First-principles data

Task: estimate the HSE06-D3(BJ)//r²SCAN+rVV10 result for the etch step (*O)2SiF2 + Cl2(g) → (*O)SiClF2 + *OCl (Cl2 breaking the Si-O back bond; once the site has reacted with 1 HF) on amorphous SiO$_2$ surface with 1.4 free OH/nm² (Si center, neighbors before reaction F (1.58 Å), F (1.58 Å), O (1.59 Å) and O (1.61 Å), scission of the 1.61 Å bond, 1.45 nm² cell) (remark: one patch of a glass that a learned potential made; one site of one small amorphous model; the surface is metastable, as it has a lower form).
Answer: theoretical electronic band gap of the thin slab prior to the step, with surface states included 7.12 eV, vacuum-aligned HOMO level of the starting slab -9.14 eV and LUMO level of the slab before the etch step (E$_{vac}$ = 0) -2.01 eV